DFT results

| Formula | Space group | Functional | Result |
|---|---|---|---|
| Nb$_{14}$InSn | #65 | r²SCAN | principal component of the electric field gradient at the indium site 6.16 ×10²¹ V/m²; electric field gradient asymmetry η at the indium nucleus 0.83; unsigned quadrupole coupling constant (QCC) of In 115 MHz; highest zero-field quadrupole resonance frequency of the In nuclei 18.0 MHz; principal component of the electric field gradient at the tin site -3.98 ×10²¹ V/m²; electric field gradient asymmetry η at the tin nucleus 0.32 |
| Sr2RhZrO6 | Fm-3m | r²SCAN | principal component of the electric field gradient at the strontium site 0.00 ×10²¹ V/m²; principal component of the electric field gradient at the rhodium site 0.00 ×10²¹ V/m²; principal component of the electric field gradient at the zirconium site 0.00 ×10²¹ V/m²; principal component of the electric field gradient at the oxygen site 6.31 ×10²¹ V/m²; electric field gradient asymmetry η at the oxygen nucleus 0.00; unsigned quadrupole coupling constant (QCC) of O 3.91 MHz |
| La2Mg4RhCu | Amm2 | r²SCAN | principal component of the electric field gradient at the rhodium site 14.7 ×10²¹ V/m²; electric field gradient asymmetry η at the rhodium nucleus 0.57; principal component of the electric field gradient at the copper site 5.77 ×10²¹ V/m²; electric field gradient asymmetry η at the copper nucleus 0.29; unsigned quadrupole coupling constant (QCC) of Cu 30.7 MHz; highest zero-field quadrupole resonance frequency of the Cu nuclei 15.6 MHz |
| BaPt2 | Fd-3m | r²SCAN | principal component of the electric field gradient at the barium site 0.00 ×10²¹ V/m² |
| Pd$_3$CuAu | #15 | r²SCAN | principal component of the electric field gradient at the copper site -0.29 ×10²¹ V/m²; electric field gradient asymmetry η at the copper nucleus 0.98; unsigned quadrupole coupling constant (QCC) of Cu 1.55 MHz; highest zero-field quadrupole resonance frequency of the Cu nuclei 0.894 MHz |
| CuAtO$_3$(OH) | #62 | r²SCAN+U | principal component of the electric field gradient at the copper site -16.6 ×10²¹ V/m²; electric field gradient asymmetry η at the copper nucleus 0.12; unsigned quadrupole coupling constant (QCC) of Cu 88.2 MHz; highest zero-field quadrupole resonance frequency of the Cu nuclei 44.2 MHz; principal component of the electric field gradient at the astatine site -77.4 ×10²¹ V/m²; electric field gradient asymmetry η at the astatine nucleus 0.29 |
| Na3NpO4(OH)2·2H2O | P21/c | r²SCAN | principal component of the electric field gradient at the neptunium site -70.5 ×10²¹ V/m²; electric field gradient asymmetry η at the neptunium nucleus 0.34 |
| NaCo₂(SeO₄)₂(OH)·H₂O | Cm | r²SCAN+U | principal component of the electric field gradient at the sodium site -1.00 ×10²¹ V/m²; electric field gradient asymmetry η at the sodium nucleus 0.68; unsigned quadrupole coupling constant (QCC) of Na 2.52 MHz; highest zero-field quadrupole resonance frequency of the Na nuclei 1.36 MHz; principal component of the electric field gradient at the cobalt site 9.52 ×10²¹ V/m²; electric field gradient asymmetry η at the cobalt nucleus 0.87 |
| TiMn$_2$Co$_5$ | #139 | r²SCAN | principal component of the electric field gradient at the titanium site -0.17 ×10²¹ V/m²; electric field gradient asymmetry η at the titanium nucleus 0.00; unsigned quadrupole coupling constant (QCC) of Ti 1.03 MHz; highest zero-field quadrupole resonance frequency of the Ti nuclei 0.222 MHz; principal component of the electric field gradient at the manganese site 0.83 ×10²¹ V/m²; electric field gradient asymmetry η at the manganese nucleus 0.00 |
| Mg$_3$RuO$_6$ | #148 | r²SCAN | principal component of the electric field gradient at the magnesium site -1.41 ×10²¹ V/m²; electric field gradient asymmetry η at the magnesium nucleus 0.82; unsigned quadrupole coupling constant (QCC) of Mg 6.78 MHz; highest zero-field quadrupole resonance frequency of the Mg nuclei 1.85 MHz |
| Sc2TiGa9 | P4/mmm | r²SCAN | principal component of the electric field gradient at the scandium site 0.50 ×10²¹ V/m²; electric field gradient asymmetry η at the scandium nucleus 0.00; unsigned quadrupole coupling constant (QCC) of Sc 2.65 MHz; highest zero-field quadrupole resonance frequency of the Sc nuclei 0.567 MHz; principal component of the electric field gradient at the titanium site -0.97 ×10²¹ V/m²; electric field gradient asymmetry η at the titanium nucleus 0.00 |
| Hf$_2$Fe$_2$Ge$_2$C | #12 | r²SCAN | principal component of the electric field gradient at the hafnium site 11.2 ×10²¹ V/m²; electric field gradient asymmetry η at the hafnium nucleus 0.55; unsigned quadrupole coupling constant (QCC) of Hf 909 MHz; highest zero-field quadrupole resonance frequency of the Hf nuclei 189 MHz; principal component of the electric field gradient at the iron site -5.24 ×10²¹ V/m²; electric field gradient asymmetry η at the iron nucleus 0.69 |
| Sr$_2$PdGa$_3$Ge$_4$ | #115 | r²SCAN | principal component of the electric field gradient at the strontium site -1.60 ×10²¹ V/m²; electric field gradient asymmetry η at the strontium nucleus 0.86; unsigned quadrupole coupling constant (QCC) of Sr 11.8 MHz; highest zero-field quadrupole resonance frequency of the Sr nuclei 1.85 MHz; principal component of the electric field gradient at the palladium site -3.30 ×10²¹ V/m²; electric field gradient asymmetry η at the palladium nucleus 0.00 |
| La$_4$Ru$_2$Zn$_3$ | #12 | r²SCAN | principal component of the electric field gradient at the ruthenium site 16.7 ×10²¹ V/m²; electric field gradient asymmetry η at the ruthenium nucleus 0.58; unsigned quadrupole coupling constant (QCC) of Ru 185 MHz; highest zero-field quadrupole resonance frequency of the Ru nuclei 52.6 MHz |
| Y$_3$Co$_2$Ag | #123 | r²SCAN | principal component of the electric field gradient at the cobalt site 0.56 ×10²¹ V/m²; electric field gradient asymmetry η at the cobalt nucleus 0.00; unsigned quadrupole coupling constant (QCC) of Co 5.67 MHz; highest zero-field quadrupole resonance frequency of the Co nuclei 1.21 MHz; principal component of the electric field gradient at the silver site -5.70 ×10²¹ V/m²; electric field gradient asymmetry η at the silver nucleus 0.00 |
| SrLa$_5$In$_4$ | #123 | r²SCAN | principal component of the electric field gradient at the strontium site -2.52 ×10²¹ V/m²; electric field gradient asymmetry η at the strontium nucleus 0.00; unsigned quadrupole coupling constant (QCC) of Sr 18.6 MHz; highest zero-field quadrupole resonance frequency of the Sr nuclei 3.09 MHz |
| ScAsO$_3$ | #15 | r²SCAN | principal component of the electric field gradient at the arsenic site -26.6 ×10²¹ V/m²; electric field gradient asymmetry η at the arsenic nucleus 0.31; unsigned quadrupole coupling constant (QCC) of As 200 MHz; highest zero-field quadrupole resonance frequency of the As nuclei 102 MHz |
| Fe$_4$Al$_3$Ge | #123 | r²SCAN | principal component of the electric field gradient at the germanium site -1.05 ×10²¹ V/m²; electric field gradient asymmetry η at the germanium nucleus 0.84; unsigned quadrupole coupling constant (QCC) of Ge 4.97 MHz; highest zero-field quadrupole resonance frequency of the Ge nuclei 0.779 MHz |
| In$_7$Bi | #139 | r²SCAN | principal component of the electric field gradient at the bismuth site 9.62 ×10²¹ V/m²; electric field gradient asymmetry η at the bismuth nucleus 0.00; unsigned quadrupole coupling constant (QCC) of Bi 98.1 MHz; highest zero-field quadrupole resonance frequency of the Bi nuclei 16.4 MHz |
| CsRhTe$_2$ | #166 | r²SCAN+rVV10 | principal component of the electric field gradient at the cesium site -13.3 ×10²¹ V/m²; electric field gradient asymmetry η at the cesium nucleus 0.00; unsigned quadrupole coupling constant (QCC) of Cs 1.10 MHz; highest zero-field quadrupole resonance frequency of the Cs nuclei 0.236 MHz; principal component of the electric field gradient at the rhodium site 1.56 ×10²¹ V/m²; electric field gradient asymmetry η at the rhodium nucleus 0.00 |
| Na$_2$SbAsTe$_4$ | #10 | r²SCAN+rVV10 | principal component of the electric field gradient at the antimony site 1.95 ×10²¹ V/m²; electric field gradient asymmetry η at the antimony nucleus 0.53; unsigned quadrupole coupling constant (QCC) of Sb 25.6 MHz; highest zero-field quadrupole resonance frequency of the Sb nuclei 7.32 MHz; principal component of the electric field gradient at the arsenic site -1.15 ×10²¹ V/m²; electric field gradient asymmetry η at the arsenic nucleus 0.29 |
| Sc3Pd2 | P4/mbm | r²SCAN | principal component of the electric field gradient at the palladium site -6.60 ×10²¹ V/m²; electric field gradient asymmetry η at the palladium nucleus 0.43; unsigned quadrupole coupling constant (QCC) of Pd 105 MHz; highest zero-field quadrupole resonance frequency of the Pd nuclei 30.6 MHz |
| La$_3$NiGa | #12 | r²SCAN | principal component of the electric field gradient at the nickel site 4.16 ×10²¹ V/m²; electric field gradient asymmetry η at the nickel nucleus 0.82; unsigned quadrupole coupling constant (QCC) of Ni 16.3 MHz; highest zero-field quadrupole resonance frequency of the Ni nuclei 9.02 MHz; principal component of the electric field gradient at the gallium site 2.94 ×10²¹ V/m²; electric field gradient asymmetry η at the gallium nucleus 0.34 |
| Ti$_2$Rh$_2$Cu$_2$InAl | #115 | r²SCAN | principal component of the electric field gradient at the rhodium site -2.06 ×10²¹ V/m²; electric field gradient asymmetry η at the rhodium nucleus 0.23; principal component of the electric field gradient at the copper site -0.52 ×10²¹ V/m²; electric field gradient asymmetry η at the copper nucleus 0.82; unsigned quadrupole coupling constant (QCC) of Cu 2.75 MHz; highest zero-field quadrupole resonance frequency of the Cu nuclei 1.52 MHz |